| Formula | Symmetry | System | Theory | Remark | Result |
|---|---|---|---|---|---|
| B5AlN4P2 | R3 | +0.5% (0001) biaxial strain | GFN1-xTB (tight binding) | - | average electron effective mass 0.62 m0 |
| C10H6Ga2F4N4 | C2/m | +3% uniaxial strain along [001] | rVV10 | - | volume per atom 11.9 Å3/atom |
| Au2Al2SeS3 | C2 | lattice parameters set to Ag2Al2SeS3 values | PET-MAD-S 1.6 (machine-learned potential) | - | G_H 17.97 GPa; Young's modulus (Voigt–Reuss–Hill average) 45.71 GPa; Poisson's ratio ν_H in the Hill approximation 0.272; aggregate compressional wave velocity V_P 3.126 km/s; speed of sound (shear waves, polycrystal) 1.750 km/s; θ_D from the mean sound velocity 206.8 K |
| W2CoAl3 | R-3m | -3% biaxial strain in the (0001) plane | EAM (force field) | doubtful: it relaxed to a cell whose proportions differ from the given one's by over 8% | volume per atom 14.8 Å3/atom |